Computed values

Within DFT-PBEsol, a neutral vacancy on the Sr sublattice (V_Sr) (17-fold site) in monoclinic Sr3Ag8In3 [C2/m] (28-site supercell) is found to have a density of states within about 0.4 eV of the Fermi level of 0.426 states/eV per atom.